[rSCAN] Al3Ru2 (I4/mmm): density of states within about 0.2 eV of the Fermi level = 0.245 states/eV per atom
[rev-vdW-DF2] β-ditantalum nitride, +2.4% uniaxial strain along [1-100]: density of states within about 0.2 eV of the Fermi level = 0.366 states/eV per atom
[LDA] PbGe3C2 (P3m1), -1.5% biaxial strain in the (11-20) plane: density of states within about 0.2 eV of the Fermi level = 0.122 states/eV per atom
[mBEEF] Al3Pd2Gd (P6/mmm): density of states within about 0.2 eV of the Fermi level = 0.439 states/eV per atom, spin polarisation near the Fermi level = -10.84 %, largest spin moment on one atom = 6.934 μB
[HSE] Ba6CaAu (I4/mmm): density of states within about 0.2 eV of the Fermi level = 1.177 states/eV per atom
[GGA-PBEsol] Pt4Ir3Mo (I4/mmm): density of states within about 0.2 eV of the Fermi level = 1.159 states/eV per atom
[LDA] WV2S2Se4 (P3m1): density of states within about 0.2 eV of the Fermi level = 0.363 states/eV per atom, spin polarisation near the Fermi level = -13.25 %, largest spin moment on one atom = 0.811 μB
[optB88-vdW] TiMoReTe6 (Cm): density of states within about 0.2 eV of the Fermi level = 0.303 states/eV per atom
[GGA-PBEsol] Y3SiN (Pm-3m): density of states within about 0.2 eV of the Fermi level = 0.544 states/eV per atom
[GGA-PBEsol] InCuGe2O6 (R3), on the lattice of CuInSi2O6: density of states within about 0.2 eV of the Fermi level = 0.371 states/eV per atom
[GGA-PBEsol] La2Cr2CSi2 (I4/mmm), at 6 GPa: density of states within about 0.2 eV of the Fermi level = 0.895 states/eV per atom
[GGA-PBEsol] PdAs2O6 (P-31m), -0.5% biaxial strain in the (10-10) plane: density of states within about 0.2 eV of the Fermi level = 0.436 states/eV per atom, energy relative to the unstrained cell = 0.448 meV/atom, mean in-plane stress, positive in tension = -1.200 GPa
[r²SCAN] NiIr3La2P4 (P-4m2) (remark: doubtful: the cell's symmetry or starting geometry may have kept it from a lower structure): density of states within about 0.2 eV of the Fermi level = 0.557 states/eV per atom
[r²SCAN] MnAu2GeSe4 (I-42m): density of states within about 0.2 eV of the Fermi level = 0.054 states/eV per atom, spin polarisation near the Fermi level = 56.26 %, largest spin moment on one atom = 4.430 μB
[r²SCAN] FeCr4 (I4/m): density of states within about 0.2 eV of the Fermi level = 0.799 states/eV per atom, spin polarisation near the Fermi level = 32.97 %, largest spin moment on one atom = 2.392 μB
[LDA] WSc2 (I4/mmm): density of states within about 0.2 eV of the Fermi level = 1.509 states/eV per atom, mean Fermi velocity = 3.064 10⁵ m/s
[LDA] Mg2NiAl (P63/mmc): density of states within about 0.2 eV of the Fermi level = 0.343 states/eV per atom
[GGA-PBEsol] SnIn4Au3 (P4mm): density of states within about 0.2 eV of the Fermi level = 0.354 states/eV per atom
[OFR2] WHf4N4 (I4/m), +2.4% biaxial strain in the (100) plane: density of states within about 0.2 eV of the Fermi level = 0.182 states/eV per atom
[HSE] Cu2Ag2EuBaGe4 (C222), +1% uniaxial strain along [001]: density of states within about 0.2 eV of the Fermi level = 0.305 states/eV per atom, spin polarisation near the Fermi level = 2.13 %, largest spin moment on one atom = 6.946 μB
[r²SCAN+rVV10] Pd2CoLa3Mg3 (P-62m): density of states within about 0.2 eV of the Fermi level = 0.750 states/eV per atom
[HSE] AgCoSb6 (R-3): density of states within about 0.2 eV of the Fermi level = 0.431 states/eV per atom
[OFR2] RuNi3 (Pm-3m), on the lattice of RuPd3: density of states within about 0.2 eV of the Fermi level = 1.240 states/eV per atom, mean Fermi velocity = 2.302 10⁵ m/s, spin polarisation near the Fermi level = -56.09 %, largest spin moment on one atom = 1.982 μB
[r²SCAN] Cr (Im-3m), +1% biaxial strain in the (001) plane: density of states within about 0.2 eV of the Fermi level = 0.630 states/eV per atom, mean Fermi velocity = 5.546 10⁵ m/s, energy relative to the unstrained cell = 4.125 meV/atom, mean in-plane stress, positive in tension = 5.830 GPa
[vdW-DF-cx] Ta4V3 (P6/mmm): density of states within about 0.2 eV of the Fermi level = 1.079 states/eV per atom
[rev-vdW-DF2] InNbF3 (Pm-3m): density of states within about 0.2 eV of the Fermi level = 1.300 states/eV per atom
[SG4] SnGaYSi (P4/mmm), +1% biaxial strain in the (110) plane (remark: doubtful): density of states within about 0.2 eV of the Fermi level = 0.405 states/eV per atom
[r²SCAN] NiCo4Fe5 (P4/mmm): density of states within about 0.2 eV of the Fermi level = 0.639 states/eV per atom, spin polarisation near the Fermi level = -60.34 %, largest spin moment on one atom = 2.999 μB
[LDA] MgNi7 (Fm-3m): density of states within about 0.2 eV of the Fermi level = 1.324 states/eV per atom, spin polarisation near the Fermi level = -58.55 %, largest spin moment on one atom = 0.438 μB
[AM05] Mg5Ti3 (Pmmm): density of states within about 0.2 eV of the Fermi level = 1.042 states/eV per atom, spin polarisation near the Fermi level = -11.72 %, largest spin moment on one atom = 0.433 μB
[r²SCAN] WO2 (I41/amd): density of states within about 0.2 eV of the Fermi level = 0.281 states/eV per atom
[GGA-PBEsol] Rh8FeCo (Cmmm): density of states within about 0.2 eV of the Fermi level = 1.341 states/eV per atom, spin polarisation near the Fermi level = -0.20 %, largest spin moment on one atom = 2.559 μB